PBEsol+DMFT predicts that TiZrW2Si2 [I4mm] has a largest lasting magnetic moment of any d shell in the paramagnetic regime of 0.136 μ_B, a largest instantaneous d-shell moment m_inst of 1.625 μ_B and a quasiparticle mass enhancement 1/Z of 1.062.

PBEsol+DMFT predicts that MoW3 [Immm] has a largest lasting magnetic moment of any d shell in the paramagnetic regime of 0.056 μ_B, a largest instantaneous d-shell moment m_inst of 1.714 μ_B and a quasiparticle mass enhancement 1/Z of 1.027.

PBEsol+DMFT predicts that YCo2P2 [I4/mmm] has a largest lasting magnetic moment of any d shell in the paramagnetic regime of 0.363 μ_B, a largest instantaneous d-shell moment m_inst of 1.382 μ_B and a quasiparticle mass enhancement 1/Z of 1.674.

PBEsol+DMFT predicts that VCuPd2 [I-4m2] has a largest lasting magnetic moment of any d shell in the paramagnetic regime of 1.627 μ_B, a largest instantaneous d-shell moment m_inst of 2.445 μ_B and a quasiparticle mass enhancement 1/Z of 2.627.